Simulation summary

Task: estimate the LDA result for tetragonal ZnScMg (No. 129).
Answer: electronic density of states near the Fermi level (within about 0.2 eV) 0.744 states/eV per atom

Q: What does LDA give for trigonal Ga$_2$PdPt$_3$Y$_2$ (No. 156)?
A: The electronic density of states near the Fermi level (within about 0.2 eV) is 0.482 states/eV per atom.

Task: estimate the PBEsol result for face-centered cubic ruthenium (+1% equibiaxial strain in (111)).
Answer: electronic density of states near the Fermi level (within about 0.2 eV) 1.075 states/eV per atom, avg. Fermi velocity v$_F$ 6.793 10⁵ m/s, E$_{strained}$ − E$_{unstrained}$ 5.707 meV/atom and avg. in-plane stress (+ = tension) 7.145 GPa

Q: What does r2SCAN give for trigonal AlInNSb (No. 156)?
A: The electronic density of states near the Fermi level (within about 0.2 eV) is 0.267 states/eV per atom.

Task: estimate the HISS+SOC result for Zn2In2GaGe (P1) (+0.8% biaxial strain in the (001) plane).
Answer: electronic density of states near the Fermi level (within about 0.2 eV) 0.290 states/eV per atom

Task: estimate the PBEsol result for orthorhombic Ir$_5$W (No. 38) (+2.4% (100) biaxial strain, out-of-plane dimension fixed).
Answer: electronic density of states near the Fermi level (within about 0.2 eV) 0.826 states/eV per atom, E$_{strained}$ − E$_{unstrained}$ 41.36 meV/atom and avg. in-plane stress (+ = tension) 18.19 GPa

Q: What does PBEsol give for cubic W$_5$Mo$_3$ (No. 229)?
A: The electronic density of states near the Fermi level (within about 0.2 eV) is 0.532 states/eV per atom.

Task: estimate the HSE06+D3(BJ) result for trigonal Nb$_2$CSe$_2$ (No. 164).
Answer: electronic density of states near the Fermi level (within about 0.2 eV) 0.167 states/eV per atom

Q: What does PBEsol give for SiMnSe4 (C2/m) (on the lattice of TiMnSe4)?
A: The electronic density of states near the Fermi level (within about 0.2 eV) is 0.217 states/eV per atom, the spin polarization near the Fermi level is -1.11 % and the maximum local spin moment is 3.220 Bohr magnetons.

Task: estimate the PBEsol result for tetragonal CoLiRbSe$_2$ (No. 119) (remark: not the ground state).
Answer: electronic density of states near the Fermi level (within about 0.2 eV) 0.595 states/eV per atom, spin polarization near the Fermi level -40.41 % and maximum local spin moment 2.040 Bohr magnetons

Q: What does r2SCAN give for cubic AlNiWTa (No. 216)?
A: The electronic density of states near the Fermi level (within about 0.2 eV) is 0.625 states/eV per atom, the avg. Fermi velocity v$_F$ is 2.027 10⁵ m/s, the isotropic shear modulus μ (Hill approximation) is 67.52 GPa, the modulus of elasticity (Hill average) is 182.1 GPa, the elastic stiffness c11 is 282.7 GPa and the elastic stiffness c12 is 159.8 GPa.

Task: estimate the r2SCAN result for tetragonal Ag$_4$TeS$_5$ (No. 87).
Answer: electronic density of states near the Fermi level (within about 0.2 eV) 0.451 states/eV per atom

Task: estimate the LDA result for Hf2CoSi2 (C2/m) (+3% biaxial strain in the (001) plane).
Answer: electronic density of states near the Fermi level (within about 0.2 eV) 0.689 states/eV per atom

Task: estimate the LDA (VWN) result for La3Sn4Ge2 (C2/m).
Answer: electronic density of states near the Fermi level (within about 0.2 eV) 0.565 states/eV per atom

Task: estimate the LDA result for Y2WMoSi2C (Cm) (+1% uniaxial strain along [001]).
Answer: electronic density of states near the Fermi level (within about 0.2 eV) 0.275 states/eV per atom

Task: estimate the PBEsol result for orthorhombic Pt$_2$Mg$_4$YSr (No. 38) (uniaxial ε_[100] = +2%, ε$_⊥$ = 0).
Answer: electronic density of states near the Fermi level (within about 0.2 eV) 0.565 states/eV per atom, E$_{strained}$ − E$_{unstrained}$ 2.472 meV/atom and uniaxial stress σ (positive in tension) 1.701 GPa

Task: estimate the TASK result for hexagonal Co$_2$B$_3$ (No. 194) (lattice parameters set to Ru$_2$B$_3$ values).
Answer: electronic density of states near the Fermi level (within about 0.2 eV) 0.699 states/eV per atom

Task: estimate the rMS-RPBEl result for PdNiPtSi2 (Pmc21) (-1.2% biaxial strain in the (100) plane).
Answer: electronic density of states near the Fermi level (within about 0.2 eV) 0.139 states/eV per atom

Task: estimate the PBEsol result for cubic BiSnCaBaO$_6$ (No. 216) (pressure: 9 GPa).
Answer: electronic density of states near the Fermi level (within about 0.2 eV) 0.103 states/eV per atom

Q: What does PBEsol give for Cu2SnSe2Te (Imm2)?
A: The electronic density of states near the Fermi level (within about 0.2 eV) is 0.105 states/eV per atom.

Q: What does r2SCAN give for Ni4Mn3Fe (I4/mmm) (remark: doubtful: it relaxed to a cell whose proportions differ from the given one's by over 8%)?
A: The electronic density of states near the Fermi level (within about 0.2 eV) is 0.623 states/eV per atom, the spin polarization near the Fermi level is -51.45 % and the maximum local spin moment is 3.855 Bohr magnetons.

Task: estimate the vdW-DF-C09 result for orthorhombic PdV$_2$Ta$_6$ (No. 71) (under uniaxial strain of +0.5% in the [010] direction).
Answer: electronic density of states near the Fermi level (within about 0.2 eV) 0.892 states/eV per atom

Task: estimate the r2SCAN result for orthorhombic Au$_3$Co$_3$Mn$_2$ (No. 47).
Answer: electronic density of states near the Fermi level (within about 0.2 eV) 0.452 states/eV per atom, spin polarization near the Fermi level -44.67 %, isotropic shear modulus μ (Hill approximation) 59.94 GPa, modulus of elasticity (Hill average) 157.7 GPa, maximum local spin moment 3.943 Bohr magnetons and Poisson's ratio from the Hill-averaged bulk and shear moduli 0.316

Q: What does HSE06 give for hexagonal Ni$_3$Ir$_3$Mo$_2$ (No. 187)?
A: The electronic density of states near the Fermi level (within about 0.2 eV) is 0.437 states/eV per atom.